Computed values

Compound	Symmetry	System	Functional	Calculated direct band gap [eV]
ScAgTe2	#113	-	RS-DDH	0.854
Ag2InAlSe4	I-4	-	DFT-HSE06	1.596
Zr2TiSSe5	#8	-	HSE06+D3(BJ)	0.764
Mg4Te3S	#8	-	DFT-HSE06	2.717
Ga2AlP2Sb	I-4m2	at 4.5 GPa	DFT-HSE06	1.378
CdZn2SeTe2	#3	-1.2% uniaxial strain along [010]	DD-PBE0	0.788
InCu3S2	C2/m	-	r2SCAN0	2.311
Rb2Zn2OSe2	#12	-	DD-r2SCANH	3.920